Calculated properties

At the r2SCAN+rVV10 with HSE06 band edges level, orthorhombic perovskite-type strontium hafnate (001) covered by iridium(111) shows an n-type SBH of 2.68 eV.
According to r2SCAN+rVV10 with HSE06 band edges, the pyrite-type palladium diantimonide (100)/c-BN(110) interface (remark: this method failed a lab check: a barrier's change between two metals on one substrate) has an n-type SBH of 2.93 eV and a p-type SBH of 2.86 eV.
At the r2SCAN+rVV10 with HSE06 band edges level, the fcc aluminum(100)/tetragonal cadmium silicon arsenide (110) interface (remark: this method failed a lab check: a barrier's change between two metals on one substrate) shows an n-type SBH of 0.621 eV and a p-type SBH of 0.833 eV.
At the r2SCAN+rVV10 with HSE06 band edges level, the trigonal tantalum hemicarbide (0001)/orthorhombic lanthanum gallate (110) interface (remark: this method failed a lab check: a barrier's change between two metals on one substrate) shows an n-type SBH of 2.15 eV and a p-type SBH of 3.36 eV.
According to r2SCAN+rVV10 with HSE06 band edges, the delafossite PtCoO₂(0001)/ferroelectric orthorhombic zirconia(110) interface, fit 2 (remark: this method failed a lab check: a barrier's change between two metals on one substrate) has an n-type SBH of 2.67 eV and a p-type SBH of 2.83 eV.
According to r2SCAN+rVV10 with HSE06 band edges, P63/mmc Ti(0001) on R-3m Tl2O(0001) (remark: this method failed a lab check: a barrier's change between two metals on one substrate) has an n-type SBH of -0.234 eV and a p-type SBH of 1.20 eV.
At the r2SCAN+rVV10 with HSE06 band edges level, the cubic zirconium dodecaboride (111)/trigonal Mg₄Ta₂O₉(0001) interface (remark: this method failed a lab check: a barrier's change between two metals on one substrate) shows an n-type SBH of 2.37 eV and a p-type SBH of 3.52 eV.
According to r2SCAN+rVV10 with HSE06 band edges, the fcc copper(111)/orthorhombic Te₂SO₇(010) interface (remark: this method failed a lab check: a barrier's change between two metals on one substrate) has an n-type SBH of 0.334 eV and a p-type SBH of 4.49 eV.